Simulation summary

gas-phase dissociative ionization e⁻ + InCl(NMe2) → In(NMe2)⁺ + Cl + 2 e⁻
functional: B2GP-PLYP-D3(BJ)//ωB97X-D3(BJ)
remark: not checked against measurements
thermochemical threshold at 0 K: 9.23 eV